Simulation summary

orthorhombic CoNi(1 0 0) surface (space group Pnma), 8.5 Å film | AM05 (remark: doubtful: it includes the strain energy of another functional's geometry) | surface formation energy: 2.87 J m-2
ScZrGe (space group P4/nmm), (001) surface, 15.0 Å film | HISS (remark: doubtful: it includes the strain energy of another functional's geometry) | surface formation energy: 1.03 J m-2
AcZnPO (space group P4/nmm), (100) surface, 6.1 Å film | r²SCAN+D3(BJ) (remark: doubtful: it includes the strain energy of another functional's geometry) | surface formation energy: 1.19 J m-2
tetragonal Pd4Au3Al(1 0 0) surface (space group I4/mmm), 8.2 Å film | PET-OMat-S (machine-learned potential) | surface formation energy: 1.16 J m-2
trigonal K2AgVCl6(10-10) surface (space group P-3m1), 17.8 Å film | SevenNet-0 (machine-learned potential) | surface formation energy: 0.07 J m-2
HfTaAg (space group P4/nmm), (100) surface, 13.5 Å film | MS-PBEl (remark: doubtful: it includes the strain energy of another functional's geometry) | surface formation energy: 2.05 J m-2
Au3InAl (space group P21/m), (010) surface, 8.5 Å film | LDA (remark: doubtful: it includes the strain energy of another functional's geometry) | surface formation energy: 1.20 J m-2
B-Ta2O5(0 0 1) surface, 5.4 Å film | PBEsol | surface formation energy: 1.66 J m-2
rhombohedral Ge4S2SeTe(11-20) surface (space group R3m), 9.8 Å film | HSEsol (remark: doubtful: it includes the strain energy of another functional's geometry) | surface formation energy: 0.30 J m-2
Sc3Cu (space group Immm), (010) surface, 4.8 Å film | HSE06 (remark: doubtful: it includes the strain energy of another functional's geometry) | surface formation energy: 1.20 J m-2
orthorhombic MnFeGe(0 1 0) surface (space group Pmmn), 5.7 Å film | mBEEF (remark: doubtful: it includes the strain energy of another functional's geometry) | surface formation energy: 1.70 J m-2
tetragonal Pt2Ni(1 0 0) surface (space group I4/mmm), 5.4 Å film | HSE06 (remark: doubtful: it includes the strain energy of another functional's geometry) | surface formation energy: 1.86 J m-2